{"compound": "hexagonal La2O3", "space_group": "P-3m1", "system": "interstitial S, in the lowest form on its migration path", "method": "r²SCAN", "remark": "a rival form or path lies close; not checked against measurements", "lowest principal value of the elastic dipole tensor for q = +2, EF = E_VBM (positive = expansive) [eV]": 8.0, "median eigenvalue of Pij for q = +2 and EF = Ev (positive = lattice expansion) [eV]": 12.1, "largest principal value of the elastic dipole tensor in charge state +2 with the Fermi level at the VBM (positive for lattice expansion) [eV]": 21.0}
{"compound": "CuCl (bulk)", "space_group": "F-43m", "system": "etch reaction CuCl(s) + 2 PEt3(g) → CuCl(PEt3)2(g)", "method": "ωB97M-V//r2SCAN+rVV10", "remark": "only r2SCAN+rVV10 has a lab check's verdict", "energy change of the overall reaction per etched atom [eV]": -0.83}
{"compound": "gaseous SbFCl2", "system": "name: dichlorofluoroantimony", "method": "binary-encounter-Bethe (BEB) theory on G0W0 levels//ωB97X-D3(BJ)", "remark": "not checked against measurements", "electron collisional ionisation rate coefficient in a Maxwellian plasma with kT_e = 2 eV [m³/s]": 1.9e-16, "electron collisional ionisation rate coefficient in a Maxwellian plasma with kT_e = 3 eV [m³/s]": 1.9e-15, "electron collisional ionisation rate coefficient in a Maxwellian plasma with kT_e = 5 eV [m³/s]": 1.4e-14, "electron collisional ionisation rate coefficient in a Maxwellian plasma with kT_e = 10 eV [m³/s]": 7.8e-14}
{"compound": "an extra Ag atom in amorphous Ta39Al14N47", "system": "relaxed from the largest voids, mean over sites", "method": "r²SCAN", "remark": "a learned potential made the glass", "Bader charge of Ag at its equilibrium site [e]": -0.22, "Ag Bader volume at the local minimum [Å3]": 17.9, "μ(Ag) at the equilibrium site [Bohr magnetons]": 0, "nearest-neighbour distance from Ag at its equilibrium position [angstrom]": 2.28}
{"compound": "clean MgO(100)", "system": "surface Mg atom (bonded to 5 O; 2.2 Å below the adsorbate-free surface's top heavy atom) beside intact adsorbed TaCl5, adsorbate coverage of 0.71 per nm²", "method": "PBEsol ΔSCF on r2SCAN+rVV10 geometries", "remark": "its lab check passed, but had no case like this; its calibration, in a metal, may not carry over; a bond of the surface opens", "Mg 2p3/2 binding energy (referenced to the vacuum level of the adsorbate-free surface, calibrated to one measured line) [eV]": 53.40}
{"compound": "RhH(CO)4 adsorbed on Rh(111) with an O precoverage of 10.2 nm⁻²", "system": "lateral cell area: 1.57 nm²", "method": "rev-vdW-DF2", "remark": "it may split as it lands", "Bader net charge Q_ads [e]": 0.02, "adsorption-induced work function change [eV]": -0.46, "highest harmonic wavenumber of the adsorbate [cm^-1]": 2089}
{"compound": "monoclinic zirconium(IV) oxide", "space_group": "P21/c, #14", "system": "O-site C, O site, CN = 3 (Zr), d_avg = 2.09 Å, M = 0 μB (q = +6), 1 μB (q = +5)", "method": "HSE", "remark": "it has rearranged away from the named sites; one charge is never the lowest (negative U); an unsure charge correction; such values missed their lab check", "relaxation energy in charge state +6, from the equilibrium geometry of charge state +5 [eV]": 2.15, "Huang–Rhys factor S for relaxation in charge state +6 from the geometry of charge state +5": 42, "ħΩ (charge +6, +6/+5 configuration coordinate) [meV]": 49, "relaxation energy in charge state +5, from the equilibrium geometry of charge state +6 [eV]": 1.43, "Huang–Rhys factor S for relaxation in charge state +5 from the geometry of charge state +6": 26, "ħΩ (charge +5, +6/+5 configuration coordinate) [meV]": 50}
{"compound": "scandium trialuminide (Al3Sc)", "space_group": "Pm-3m, #221", "system": "vacancy-mediated Os diffusion, Al sublattice, paired with V_Al, rich limits at the elemental references or the onset of spontaneous vacancy formation, other compounds not considered", "method": "RPBE on r2SCAN geometries", "remark": "the same calculation in r2SCAN missed its lab check; diffusion in real samples may be far faster", "activation energy of diffusion with equilibrium vacancies, Al-rich [eV]": 3.45, "activation energy of diffusion with equilibrium vacancies, Sc-rich [eV]": 2.87}
{"compound": "SiH3N(CH3)2* → SiH2N(CH3)2* + H* over RuSi(110) in the CsCl structure type, Ru/Si-terminated, carrying 4.1 N(CH3)2/nm²", "system": "lateral cell area: 0.97 nm²", "method": "harmonic transition-state theory on r2SCAN+rVV10//rev-vdW-DF2", "remark": "the same calculation in rev-vdW-DF2 missed its lab check on clean surfaces' barriers; the surface itself rearranges; the layer rearranges into a higher form than its reference, and a lower one may exist; an earlier saddle may be higher; may be too fast, as any rise to the separated fragments isn't counted", "log10(sr) at 300 °C, with sr the reactive sticking coefficient without blocking by the layer": 0.0}
{"compound": "trimolybdenum silicide (Mo3Si)", "space_group": "Pm-3n, #223", "system": "Mo-site Be, chemical potentials bounded by the elemental phases or spontaneous vacancy formation, competing compounds not considered", "method": "optB86b-vdW on r2SCAN geometries", "remark": "not checked against measurements", "heat of solution of bulk beryllium at the Mo-rich limit [eV]": 1.42, "heat of solution of bulk beryllium at the Si-rich limit [eV]": 1.02}
{"compound": "a-GaZnO (Ga:Zn = 1:1)", "system": "O atom (bonded to 2 Ga and 1 Zn; to 3 Ga without the defect; 3.35 Å from the defect) at an O vacancy holding one H (charge +1; as H on metal; the missing O was bonded to 1 Ga and 2 Zn; nearest metals Zn at 1.6 Å, Zn at 1.9 Å, Ga at 2.8 Å, Ga at 3.2 Å and Ga at 3.4 Å)", "method": "r²SCAN", "remark": "not checked against measurements; a learned potential made the glass; includes a lasting rearrangement of the glass; without the cell's charged background, about 0.2 eV higher per unit of positive charge; with the core hole its sign may differ", "initial-state O 1s core-level binding energy shift relative to the O average in the defect-free film [eV]": 0.51, "initial-state oxygen 1s core-electron binding energy minus that of the same atom without the defect [eV]": 0.19}
{"compound": "a shorted capacitor of wurtzite Al0.86B0.14N (0001) between Mo(111) electrodes", "system": "8 cation planes thick, ordered alloy with zigzag chains of the rarer cation, bcc Mo strained to fit the film, abrupt single-domain model, planes counted from the interface that the polarization points away from", "method": "r2SCAN+rVV10", "remark": "not checked against measurements", "local density of states at the Fermi energy in cation plane 1 [per eV per cation]": 0.0060, "local density of states at the Fermi energy in cation plane 2 [per eV per cation]": 0.00056, "local density of states at the Fermi energy in cation plane 3 [per eV per cation]": 6.9e-05, "local density of states at the Fermi energy in cation plane 4 [per eV per cation]": 1.5e-05, "local density of states at the Fermi energy in cation plane 5 [per eV per cation]": 8.3e-05, "local density of states at the Fermi energy in cation plane 6 [per eV per cation]": 0.00050}
{"compound": "melt-quenched amorphous InGaZnO4 (quench rate 3 K/ps)", "system": "O atom (neighbours Ga at 1.86 Å (which has 4 O), Ga at 1.87 Å (5 O), In at 2.17 Å (6 O); 2.9 Å from the defect) at an O vacancy holding one H (charge +1; as H on metal; the missing O was bonded to 1 In, 1 Ga and 1 Zn; nearest metals Zn at 1.8 Å, In at 2.0 Å, Ga at 2.5 Å, Ga at 3.3 Å and In at 3.7 Å)", "method": "HSE06 ΔSCF on r2SCAN geometries", "remark": "not checked against measurements; a learned potential made the glass; without the cell's charged background, about 0.2 eV higher per unit of positive charge", "O 1s core-level binding energy shift relative to the O average in the defect-free film [eV]": -0.08}
{"compound": "otherwise clean 2×2 reconstruction of the GaAs(111)A face", "system": "reaction Cl* + H* → HCl(g) (recombinative desorption) at two bonded surface atoms (Ga-Cl and As-H), lateral cell area of 1.66 nm²", "method": "r2SCAN+rVV10", "remark": "not checked against measurements", "ΔE to the non-interacting products (reaction energy) [eV]": 1.11, "energy change of reaction up to the adsorbed products [eV]": 0.85, "E_des of the gaseous product [eV]": 0.26}
{"compound": "diamond cubic elemental silicon", "space_group": "Fd-3m, #227", "system": "defect pair of substitutional Ga and substitutional Te, charge 0, spin 1/2, about C3v symmetry, nucleus: Si with 4 Si at 2.36 Å, 4.48 Å from the atom with the most spin, mean of 3 alike, the lower in isotropic coupling's size of 2 such", "method": "DD-PBE0 on HSE06 geometries", "remark": "the cell is far too small for this state; sensitive to the k-mesh; the isotropic part lacks core polarization", "²⁹Si isotropic hyperfine coupling constant [MHz]": -13.5, "b(²⁹Si) (A∥ = a + 2b) [MHz]": -0.12}
{"compound": "Si2H6 adsorbed on hydroxylated m-HfO2(001), 7.6 bridging OH nm⁻²", "system": "intact molecule, surface coverage 0.95 nm^-2", "method": "r2SCAN+rVV10", "remark": "not checked against measurements", "E_ads (negative for stable adsorption) [eV]": -0.50}
{"compound": "a-GaZnO (Ga:Zn = 2:1)", "system": "O atom (bonded to 2 Ga and 1 Zn; to 2 Ga without the defect; 3.55 Å from the defect) at an O vacancy holding one H (charge +1; as H on metal; the missing O was bonded to 2 Ga and 1 Zn; nearest metals Ga at 1.7 Å, Zn at 3.0 Å, Ga at 3.0 Å, Ga at 3.2 Å and Ga at 3.5 Å)", "method": "HSE06 on r2SCAN geometries", "remark": "such values missed their lab check; a learned potential made the glass; includes a lasting rearrangement of the glass", "C_Q(¹⁷O) [MHz]": 6.16}
{"compound": "4H-carborundum", "space_group": "P63mc, #186", "system": "defect pair of Si-site As and C-site Cl, hk pair with h on the Si sublattice and k on the C sublattice, net magnetic moment 1 μB when the charge is +3 and 0 μB when it is +2", "method": "DD-r2SCAN", "remark": "the pair isn't bound at some charges; such values missed their lab check", "PL band width W(0 K) for electron capture by the +3 state [eV]": 0.33, "luminescence band width at 0 K for capture of a hole by the defect with charge +2 [eV]": 0.38}
{"compound": "substitutional P on the Si sublattice with added H, close to the interface of SiO2 on Si(001) (model 3)", "system": "z = 3.4 Å into Si, with z = 0 at interface 1", "method": "HISS", "remark": "one site in one model; a metastable level in HSE06; the same calculation in HSE06 missed its lab check", "+2/+1 CTL with respect to the VBM of Si [eV]": 0.78, "+1/0 CTL with respect to the VBM of Si [eV]": 0.12}
{"compound": "gaseous Mn(OH)(Me-amd)", "system": "name: (N,N'-dimethylacetamidinato)(hydroxo)manganese", "method": "G0W0@ωB97X-D3(BJ)//ωB97X-D3(BJ)", "remark": "not checked against measurements", "electron binding energy of occupied level 25, numbered downward from the highest with degenerate levels taken together [eV]": 17.3, "electron binding energy of occupied level 26, numbered downward from the highest with degenerate levels taken together [eV]": 21.2, "electron binding energy of occupied level 27, numbered downward from the highest with degenerate levels taken together [eV]": 23.0, "electron binding energy of occupied level 28, numbered downward from the highest with degenerate levels taken together [eV]": 23.8, "electron binding energy of occupied level 29, numbered downward from the highest with degenerate levels taken together [eV]": 26.5, "electron binding energy of occupied level 30, numbered downward from the highest with degenerate levels taken together [eV]": 28.7}
{"compound": "cubic yttrium sesquioxide", "system": "O-site N, N↑ − N↓ equivalent to 1 μB at q = 0 and 0 μB at q = -1", "method": "HSE", "remark": "such values missed their lab check", "PL band width W(0 K) for electron capture by the 0 state [eV]": 0.53}
{"compound": "diamond (carbon)", "system": "defect pair of substitutional Sn and interstitial C, charge -2, Cs symmetry, local vibrational mode: the 5th highest of 6 found about its light atoms, mostly of atoms other than the defect's C", "method": "r²SCAN", "remark": "the defect has a further local mode, which wasn't calculated", "¹²C→¹³C isotope shift of the harmonic frequency for the defect's C atom [cm^-1]": -1.4}
{"compound": "bare Cu(100) surface", "system": "N atom (bonded to 2 H, and to 2 Cu of the surface) of intact adsorbed NH2, adsorbate coverage of 0.99 per nm²", "method": "PBEsol ΔSCF on r2SCAN+rVV10 geometries", "remark": "not checked against measurements", "XPS chemical shift of N 1s vs. N bonded to 3 H in NH3(g) (adsorbate-free surface work function added) [eV]": -3.16}
{"compound": "zircon-type hafnium(IV) silicate", "system": "defect pair of Si-site Al and Si-site B, charge -1, spin 1/2, about Cs symmetry, nucleus: O with 1 B at 1.62 Å and 2 Hf at 2.31 to 2.36 Å, with the most spin", "method": "HSE", "isotropic hyperfine parameter a for ¹⁷O [MHz]": -53.4, "electron–nuclear dipolar coupling constant T for ¹⁷O (A∥ = A_iso + 2T) [MHz]": -127, "¹⁷O quadrupolar coupling constant CQ [MHz]": -13.3, "η": 0.47, "integrated spin magnetization in the atom's Voronoi volume [electrons]": 0.849, "site-projected net spin of s character (PAW sphere) [electrons]": 0.013}
{"compound": "the aqueous conversion of [Ce(C6H4NO2)(H2O)7]²⁺ (capped square antiprismatic, doublet, ligand bound by 1 carboxyl O and 1 ring N) to [Ce(C6H4NO2)(H2O)5]²⁺ (pentagonal bipyramidal, doublet, ligand bound by 1 carboxyl O and 1 ring N)", "system": "balanced by liquid water; ligand, in any protonation state: picolinate", "method": "LC-ωPBE-D3(BJ)/SMD//B3LYP-D4 with no outer waters", "remark": "not checked against measurements", "ΔG° at 25 °C [kJ mol⁻¹]": -4.9}
{"compound": "gaseous Ge(OH)(iPr-amd)", "system": "name: (N,N'-diisopropylacetamidinato)(hydroxo)germanium", "method": "binary-encounter-Bethe (BEB) theory on G0W0 levels//ωB97X-D3(BJ)", "remark": "not checked against measurements", "electron collisional ionisation rate coefficient in a Maxwellian plasma with kT_e = 2 eV [m³/s]": 1e-15, "electron collisional ionisation rate coefficient in a Maxwellian plasma with kT_e = 3 eV [m³/s]": 7.3e-15, "electron collisional ionisation rate coefficient in a Maxwellian plasma with kT_e = 5 eV [m³/s]": 4.5e-14, "electron collisional ionisation rate coefficient in a Maxwellian plasma with kT_e = 10 eV [m³/s]": 2.3e-13}
{"compound": "gaseous Mo(CO)5(thf)", "system": "name: pentacarbonyl(tetrahydrofuran)molybdenum", "method": "G0W0@ωB97X-D3(BJ)//ωB97X-D3(BJ)", "remark": "not checked against measurements", "electron binding energy of occupied level 7, numbered downward from the highest with degenerate levels taken together [eV]": 13.3, "electron binding energy of occupied level 8, numbered downward from the highest with degenerate levels taken together [eV]": 13.4, "electron binding energy of occupied level 9, numbered downward from the highest with degenerate levels taken together [eV]": 14.1, "electron binding energy of occupied level 10, numbered downward from the highest with degenerate levels taken together [eV]": 14.4, "electron binding energy of occupied level 11, numbered downward from the highest with degenerate levels taken together [eV]": 15.1, "electron binding energy of occupied level 12, numbered downward from the highest with degenerate levels taken together [eV]": 15.2}
{"compound": "reaction Ta(CH3)3Cl2* → Ta(CH3)3Cl* + Cl* on Si-terminated TaSi2(10-12) precovered with 6.5 CH3 per nm²", "system": "lateral cell area: 1.53 nm²", "method": "harmonic transition-state theory on r2SCAN+rVV10//rev-vdW-DF2", "remark": "the same calculation in rev-vdW-DF2 missed its lab check on clean surfaces' barriers; the surface itself rearranges; the saddle has no imaginary mode on a rigid slab; the layer rearranges into a higher form than its reference, and a lower one may exist; may be too fast, as any rise to the separated fragments isn't counted", "log10 of the forward rate coefficient in s⁻¹ at 200 °C": -13.1, "log10 of the forward rate coefficient in s⁻¹ at 300 °C": -9.5, "log10 of the forward rate coefficient in s⁻¹ at 400 °C": -7.0}
{"compound": "a-InZnO (In:Zn = 2:1)", "system": "O atom (neighbours In at 2.08 Å (which has 5 O), In at 2.18 Å (5 O), In at 2.24 Å (6 O), In at 2.53 Å (6 O); 1.98 Å from the defect) at an O vacancy (charge +2; the missing O was bonded to 3 In; nearest metals In at 2.0 Å, In at 2.0 Å, In at 2.2 Å, In at 3.4 Å and In at 3.4 Å), spectral broadening 1 eV, measured ZnO peak used as the energy calibration standard", "method": "r2SCAN with a full core hole", "remark": "such values missed their lab check; a learned potential made the glass", "rising-edge energy at 0.25 Mb in the O K-edge absorption spectrum [eV]": 531.26, "absorption-weighted mean photon energy ⟨E⟩ at the O K edge from 528 to 548 eV [eV]": 537.98, "energy position of peak 1 of 4 in the O K-edge X-ray absorption near-edge structure [eV]": 532.9, "energy of the 2nd of 4 peaks in the O K-edge XANES [eV]": 536.2, "O K-edge photoabsorption peak location (no. 3 of 4) [eV]": 540.7, "O K-edge XAS peak position (4th of 4 peaks) [eV]": 545.7}
{"compound": "reaction ZrCl* + H* → Zr* + HCl* on Al-terminated D023-ZrAl3(110)", "method": "harmonic transition-state theory on r2SCAN+rVV10//rev-vdW-DF2", "remark": "the same calculation in rev-vdW-DF2 missed its lab check on barriers; no saddle was found on the path", "log10 of the reverse rate constant in s⁻¹ at 300 °C, per site at unit coverages": 13.1}
{"compound": "α-cristobalite SiO2(101) with 4.9 single silanols per nm²", "system": "etch step (*O)2SiCl2 + HCl(g) → (*O)SiCl3 + *OH (HCl breaking the Si-O back bond; once the site has reacted with 1 HCl), 1.63 nm² cell", "method": "transition-state theory on rev-vdW-DF2//r2SCAN+rVV10", "remark": "r2SCAN+rVV10 missed its lab check on barriers", "log base 10 of the number of barrier crossings per second per open site from the gas at 25 °C and 1 Torr": -20.7, "log base 10 of the number of barrier crossings per second per open site from the gas at 250 °C and 1 Torr": -11.0, "log base 10 of the number of barrier crossings per second per open site from the gas at 600 °C and 1 Torr": -5.8, "log₁₀ of the surface reaction rate constant k (s⁻¹) from the adsorbed state at 25 °C": -17.0, "log₁₀ of the surface reaction rate constant k (s⁻¹) from the adsorbed state at 250 °C": -4.5, "log₁₀ of the surface reaction rate constant k (s⁻¹) from the adsorbed state at 600 °C": 2.0}
{"compound": "gas-phase ligand exchange MoH2Cp2 + Al(N(CH3)2)3 → MoH(N(CH3)2)Cp2 + AlH(N(CH3)2)2", "method": "transition-state theory with Eckart tunneling on r2SCAN-D4//ωB97X-D3(BJ)", "remark": "not checked against measurements", "common logarithm of the high-pressure limiting rate coefficient in cm³ molecule⁻¹ s⁻¹ at 100 °C": -30.0, "common logarithm of the high-pressure limiting rate coefficient in cm³ molecule⁻¹ s⁻¹ at 200 °C": -27.2, "common logarithm of the high-pressure limiting rate coefficient in cm³ molecule⁻¹ s⁻¹ at 300 °C": -25.3, "common logarithm of the high-pressure limiting rate coefficient in cm³ molecule⁻¹ s⁻¹ at 400 °C": -24.0}